Calculated properties

transition-state theory on optB88-vdW//r²SCAN+rVV10 gives the reaction [C6H17N2Si]* + Hf(NEtMe)4 → NEtMe* + [C6H17N2Si]Hf(NEtMe)3* (Hf(NEtMe)4 = tetrakis(ethylmethylamido)hafnium) at a full inhibitor layer of bis(dimethylamino)dimethylsilane (bound by SiMe2(NMe2)2 → SiC6H17N2* + ½ H2; 1.9 per nm²) on clean Ru(0001) (1.57 nm² cell, gas at 10 Pa) (remark: not checked against measurements; from a constrained structure, not a true saddle; the final products' energy is unknown; with estimated vibrations) a log10 of net reaction events per site per second at 150 °C, disregarding competing reactions of -32.2, a log10 of net reaction events per site per second at 250 °C, disregarding competing reactions of -27.4 and a log10 of net reaction events per site per second at 350 °C, disregarding competing reactions of -24.1.

rev-vdW-DF2 predicts that Cp adsorbed on Mo(110) precovered with 10.7 O per nm² (1.12 nm² cell) (remark: the layer has a lower arrangement that the search missed) has a q_ads (Bader) of -0.53 e, a ΔWF on adsorption of -0.47 eV and a top harmonic vibrational frequency of the adsorbed species of 3102 cm^-1.

DD-r²SCAN predicts that a platinum substitutional on gallium in wurtzite GaN (net spin 2 μB at charge -1 and 1 μB at charge -2) has an ε(−1/−2) − Ev of 3.32 eV and an Ec − ε(−1/−2) of 0.37 eV.

HSE06 on r²SCAN+rVV10 geometries predicts that a parallel bilayer of SnS2 on H-MoTe2 in AbA CaB stacking (sites lettered from the bottom, anions in capitals, strained to a common lattice) (remark: not checked against measurements) has a theoretical band-gap energy of 0.36 eV.

r²SCAN+rVV10 predicts that the reaction PH3(g) → PH2* + H* (dissociative adsorption; PH2 goes to the Ga atom and H to the As atom) at two bonded surface atoms (bare Ga and bare As) on clean Al0.5Ga0.5As(110) (1.36 nm² cell) (remark: one random arrangement of the alloy) has a transition-state interatomic distance of the P–Ga bond made in the reaction of 2.37 Å, a transition-state interatomic distance of the H–As bond made in the reaction of 1.74 Å, a d(P–H) at the TS (bond cleaved) of 1.83 Å and a lower bound on the TS imaginary frequency of 861 cm^-1.

r²SCAN+rVV10 predicts that a short-circuited TiN(111)/Hf0.5Zr0.5O2(001)/TiN(111) capacitor with a polar Pca2_1 film and Ti-terminated electrodes (8 cation planes thick, ordered alloy, rock-salt TiN strained to fit the film, abrupt single-domain model, polarization counted from cubic fluorite, polarized from bottom to top, with one O moved from the film's outermost layer into the electrode at the bottom interface, one per 79 Å², neutral cell, planes counted from the interface that the polarization points away from) (remark: not checked against measurements; an electrode reconstructed; the vacancy moved or changed its form; the defect is spread over several sites; the film became distorted at an interface) has an average cation charge from Bader analysis in cation layer 7 of 2.54 e and an average cation charge from Bader analysis in cation layer 8 of 1.96 e.

optB88-vdW//rev-vdW-DF2 gives the CH2C(O)CHC(CH)O* + O* → CH2C(O)CHC(C)O* + OH* step on the (0001) surface of Co (remark: the same calculation in rev-vdW-DF2 missed its lab check) an E_act vs. separately adsorbed reactants of 1.50 eV.

r²SCAN+rVV10 gives the initially clean β-Si3N4(10-10) surface after adsorption of 3.0 HF molecules per nm² (1.32 nm² cell) (remark: a rebuilt layer, which a real surface needn't reach) a modification-induced vacuum level shift, measured against the potential deep inside the slab of -0.28 eV.

ωB97X-D3(BJ) predicts that gaseous AsO(OH)⁻ (doublet, anion of: hydroxooxoarsenic) has a zero-point energy correction of 0.422 eV.

transition-state theory on ωB97M-V//PBE0-D3(BJ) gives the gas-phase reaction WO(NMe2)4 → W(O)H(NMe2)3 + MeN=CH2 (remark: not checked against measurements) a log10(k∞/s⁻¹) at 200 °C of -5.0, a log10(k∞/s⁻¹) at 300 °C of -1.9 and a log10(k∞/s⁻¹) at 400 °C of 0.2.

r2SCAN gives F_O in a-Ga2O3 (charge +1, as a fluoride ion, with F bonded to Ga at 2.01 Å, Ga at 2.01 Å) (remark: a learned potential made the glass) a highest defect-mode frequency in the harmonic, fixed-host approximation of 405 cm^-1 and a q_Bader of that F of -0.80 e.

CCSD(T)//ωB97X-D3(BJ) gives the reaction of Zn(CH3)2 with HCl to form Zn(CH3)Cl and CH4 in the gas phase a ΔH_rxn at 298 K of -154.8 kJ mol⁻¹.